With vdW-DF-cx, we obtain for CaO₆PbSnSr (No. 82) a volume of 14.0 Å3/atom.